DFT results

Compound & Space group & Case & Method & Formation energy [eV] \\
\hline
LaPdIn$_{5}$ & P4/mmm, #123 & neutral indium vacancy defect, In-rich & r2SCAN meta-GGA & 0.9 \\
BiGeTe$_{3}$ & R$\bar{3}$, #148 & neutral bismuth vacancy defect, Bi-rich & r2SCAN+rVV10 & 2.1 \\
double perovskite Ca$_{2}$ScSbO$_{6}$ & - & neutral antimony vacancy defect, Sb-rich & r2SCAN+rVV10 & 12.3 \\
Cd$_{4}$Sn$_{4}$O$_{11}$ & P1, #1 & neutral oxygen vacancy defect, O-rich & r2SCAN meta-GGA & 3.0 \\
Hf7TiO16 & P2 & neutral Hf vacancy, Hf-rich & r2SCAN meta-GGA & 16.4 \\
Hf$_{4}$BN$_{2}$ & Cmcm, #63 & neutral nitrogen vacancy defect, N-rich & r2SCAN meta-GGA & 4.2 \\
CdZn$_{4}$Se$_{5}$ & I$\bar{4}$, #82 & neutral cadmium vacancy defect, Cd-rich & r2SCAN+rVV10 & 3.6 \\
BaGa$_{2}$GeS$_{6}$ & P1, #1 & neutral sulfur vacancy defect, S-rich & r2SCAN meta-GGA & 1.7 \\
Sc$_{6}$SeS$_{5}$ & C2/m, #12 & neutral sulfur vacancy defect, S-rich & r2SCAN meta-GGA & 4.3 \\
SrNi$_{4}$O$_{8}$ & R$\bar{3}$m, #166 & neutral nickel vacancy defect, Ni-rich & r2SCAN+U & 5.0 \\
GdHf$_{2}$N$_{3}$ & P$\bar{3}$m1, #164 & neutral nitrogen vacancy defect, N-rich & r2SCAN meta-GGA & 3.9 \\
zinc-blende MgS & - & neutral magnesium vacancy defect, Mg-rich & r2SCAN meta-GGA & 6.8 \\
AgPS & Pnma, #62 & neutral silver vacancy defect, Ag-rich & r2SCAN meta-GGA & 0.3 \\
Ca$_{3}$Mo$_{2}$O$_{7}$ & Cmc2$_{1}$, #36 & neutral molybdenum vacancy defect, Mo-rich & r2SCAN meta-GGA & 1.6 \\
Pr$_{3}$CoC$_{4}$ & C2/m, #12 & neutral carbon vacancy defect, C-rich & r2SCAN meta-GGA & 1.8 \\
SrPm$_{4}$S$_{5}$ & R$\bar{3}$m, #166 & neutral sulfur vacancy defect, S-rich & r2SCAN meta-GGA & 4.6 \\
CdAlBiTe & R3m, #160 & neutral tellurium vacancy defect, Te-rich & r2SCAN+rVV10 & 2.7 \\
kesterite-type Cu$_{2}$ZnSnS$_{4}$ & - & neutral copper vacancy defect, Cu-rich & r2SCAN meta-GGA & 0.7 \\
La$_{3}$Rh$_{4}$Ge$_{4}$ & Immm, #71 & neutral lanthanum vacancy defect, La-rich & r2SCAN meta-GGA & 4.4 \\
ThNb$_{2}$O$_{7}$ & Cmcm, #63 & neutral oxygen vacancy defect, O-rich & r2SCAN meta-GGA & 3.6 \\
LiGeBO$_{4}$ & I$\bar{4}$, #82 & neutral oxygen vacancy defect, O-rich & r2SCAN meta-GGA & 4.5 \\
InTi3N2 & P63/mmc & neutral In vacancy, In-rich & r2SCAN meta-GGA & 1.7 \\
LuPa$_{2}$O$_{6}$ & Immm, #71 & neutral oxygen vacancy defect, O-rich & r2SCAN meta-GGA & 6.3 \\
double perovskite Ba$_{2}$NiWO$_{6}$ & - & neutral oxygen vacancy defect, O-rich & r2SCAN meta-GGA & 5.5 \\